- tantalum vanadium tungsten carbide (TaV2W3C3) in P3m1, using the TaNb2W3C3 cell parameters: rSCAN calculated band gap E_g 0.00 eV
- Cs6Te2SeS in P3: DD-PBE0 calculated band gap E_g 3.40 eV
- SiGe4C in P3m1, under 1.5 GPa pressure: HSE06 calculated band gap E_g 0.00 eV
- YGaN2 in P-4m2, -0.5% uniaxial strain along [100]: HSE06 calculated band gap E_g 1.61 eV
- GaAlB2N4 in Cm: HSE06 calculated band gap E_g 4.17 eV
- NaBiF6 (sodium hexafluorobismuthate) in P312: HISS calculated band gap E_g 6.85 eV
- rhombohedral perovskite potassium niobate, +1.5% [11-20]/[1-100] shear strain: r²SCANh calculated band gap E_g 3.46 eV
- Ba4SnGeSeS7 in P1: HSE06 calculated band gap E_g 3.29 eV